Compound, Symmetry, System, Functional, Distance between I and its nearest neighbor Ge in the -1 charge state [Å], "I displacement from the ideal lattice site, charge state -1 [Å]"
diamond-cubic Ge, Fd-3m, substitutional I dopant (I_Ge), DFT (r2SCAN), 2.73, 1.02